Q: What does DD-PBE0 on HSE06 geometries give for the calcium–tin complex (Ca_Hf–Sn_Hf) in monoclinic hafnium(IV) oxide in P2₁/c (charge -1, spin 1/2, about C1 symmetry, nucleus: O with 3 Hf at 2.05 to 2.13 Å, 4.93 Å from the atom with the most spin) (remark: this charge is never the stable one; the sign means little, as η is near 1)?
A: The ¹⁷O quadrupole coupling constant is -0.67 MHz.

Task: estimate the r2SCAN on HSE06 geometries result for the niobium–yttrium complex (Nb_Zr–Y_Zr) in monoclinic zirconium(IV) oxide in P2₁/c (charge +1, spin 1/2, about C1 symmetry, nucleus: O with 3 Zr at 2.03 to 2.17 Å, 2.77 Å from the atom with the most spin).
Answer: ¹⁷O quadrupole coupling constant -1.48 MHz and net spin within the atom's Voronoi cell 0.075 electrons